monoclinic Ag2Ba2S2Se3TeY2 (Cm) was studied in PBEsol, where its effective mass of electrons equals 0.57 m_e.